surface reaction BH_ad → B_ad + H_ad on Mo(110) in the presence of 10.7 preadsorbed F per nm², lateral cell area: 1.12 nm² | RPBE//rev-vdW-DF2 (remark: not checked against measurements; the layer rearranges into a higher form than its reference, and a lower one may exist; the layer has a lower arrangement that the search missed) | reaction energy with each species adsorbed separately: 0.21 eV